Computed values

crystal	symmetry	method	result
Zr3N4	Pnma	r²SCAN	mean on site force constant (Zr) 286 N/m; mean on site force constant (N) 220 N/m
ScBr3	R-3	r2SCAN+rVV10	mean on site force constant (Sc) 139 N/m; mean on site force constant (Br) 73 N/m
NaNbS<sub>2</sub>	No. 194	r²SCAN	mean on site force constant (Na) 50 N/m; mean on site force constant (Nb) 308 N/m; mean on site force constant (S) 172 N/m
BaYCuTe<sub>2</sub>Se	No. 63	r2SCAN+rVV10	mean on site force constant (Ba) 60 N/m; mean on site force constant (Y) 107 N/m; mean on site force constant (Cu) 43 N/m; mean on site force constant (Te) 91 N/m; mean on site force constant (Se) 97 N/m
CsCl-type caesium iodide	-	r2SCAN+rVV10	mean on site force constant (Cs) 22 N/m; mean on site force constant (I) 26 N/m
PbBrCl	Pnma	r2SCAN+rVV10	mean on site force constant (Pb) 45 N/m; mean on site force constant (Br) 43 N/m; mean on site force constant (Cl) 55 N/m
MgHg3S4	P-43m	r2SCAN+rVV10	mean on site force constant (Mg) 108 N/m; mean on site force constant (Hg) 70 N/m; mean on site force constant (S) 119 N/m
MgRuO<sub>4</sub>	No. 30	r²SCAN	mean on site force constant (Mg) 150 N/m; mean on site force constant (Ru) 520 N/m; mean on site force constant (O) 203 N/m
Zn<sub>8</sub>Se<sub>7</sub>S	No. 216	r²SCAN	mean on site force constant (Zn) 100 N/m; mean on site force constant (Se) 144 N/m; mean on site force constant (S) 134 N/m
Mg<sub>3</sub>ZnO<sub>4</sub>	No. 8	r²SCAN	mean on site force constant (Mg) 220 N/m; mean on site force constant (Zn) 175 N/m; mean on site force constant (O) 211 N/m
Ba<sub>3</sub>Fe<sub>2</sub>O<sub>5</sub>Te	No. 123	r²SCAN	mean on site force constant (Ba) 106 N/m; mean on site force constant (Fe) 200 N/m; mean on site force constant (O) 124 N/m; mean on site force constant (Te) 73 N/m
AgPS2	R-3	r²SCAN	mean on site force constant (Ag) 35 N/m; mean on site force constant (P) 195 N/m; mean on site force constant (S) 137 N/m
SrLa<sub>2</sub>Se<sub>4</sub>	No. 227	r2SCAN+rVV10	mean on site force constant (Sr) 74 N/m; mean on site force constant (La) 113 N/m; mean on site force constant (Se) 78 N/m
KNaTiO<sub>3</sub>	No. 15	r²SCAN	mean on site force constant (K) 38 N/m; mean on site force constant (Na) 78 N/m; mean on site force constant (Ti) 492 N/m; mean on site force constant (O) 198 N/m
CuAlZrS<sub>4</sub>	No. 74	r²SCAN	mean on site force constant (Cu) 63 N/m; mean on site force constant (Al) 109 N/m; mean on site force constant (Zr) 161 N/m; mean on site force constant (S) 141 N/m
Tm6ReO12	R-3	r²SCAN	mean on site force constant (Tm) 257 N/m; mean on site force constant (Re) 597 N/m; mean on site force constant (O) 198 N/m
SrInAsO	P63mc	r²SCAN	mean on site force constant (Sr) 83 N/m; mean on site force constant (In) 179 N/m; mean on site force constant (As) 132 N/m; mean on site force constant (O) 121 N/m
SnSbO<sub>4</sub>	No. 65	r²SCAN	mean on site force constant (Sn) 350 N/m; mean on site force constant (Sb) 346 N/m; mean on site force constant (O) 185 N/m
Cs2CrO4	Pnma	r²SCAN	mean on site force constant (Cs) 34 N/m; mean on site force constant (Cr) 1010 N/m; mean on site force constant (O) 249 N/m
Cu<sub>2</sub>Cr<sub>3</sub>HfS<sub>8</sub>	No. 53	r²SCAN	mean on site force constant (Cu) 87 N/m; mean on site force constant (Cr) 167 N/m; mean on site force constant (Hf) 162 N/m; mean on site force constant (S) 152 N/m
SrB<sub>4</sub>S<sub>7</sub>	No. 31	r²SCAN	mean on site force constant (Sr) 45 N/m; mean on site force constant (B) 243 N/m; mean on site force constant (S) 220 N/m
TmTaO4	P2/c	r²SCAN	mean on site force constant (Tm) 224 N/m; mean on site force constant (Ta) 596 N/m; mean on site force constant (O) 241 N/m
Sc<sub>2</sub>GeS<sub>4</sub>	No. 62	r²SCAN	mean on site force constant (Sc) 137 N/m; mean on site force constant (Ge) 68 N/m; mean on site force constant (S) 111 N/m
CaMnP4O12	C2/c, monoclinic	r2SCAN+U	mean on site force constant (Ca) 145 N/m; mean on site force constant (Mn) 145 N/m; mean on site force constant (P) 1037 N/m; mean on site force constant (O) 388 N/m